Simulation summary

| formula | symmetry | functional | remark | result | measured |
|---|---|---|---|---|---|
| PdCo | R-3m | r2SCAN+rVV10 | - | density of states within about 0.2 eV of the Fermi energy 0.961 states/eV per atom; average Fermi velocity 3.962 10⁵ m/s; spin polarisation near the Fermi level -75.01 %; maximum atom-resolved spin moment 2.057 μB | PdCo (phase not stated): ordered moment 1.97 μB (for Co, neutron diffraction) |
| Heusler Co<sub>2</sub>MnSb | Fm-3m | WC | doubtful | density of states within about 0.2 eV of the Fermi energy 0.491 states/eV per atom; spin polarisation near the Fermi level -8.97 % | - |